Simulation summary

B2GP-PLYP-D3(BJ)//ωB97X-D3(BJ) gives the MoO2Cl⁺ + Br + 2e⁻ channel in electron ionization of gaseous MoO2ClBr (remark: not checked against measurements) a thermochemical threshold energy at 0 K of 12.87 eV.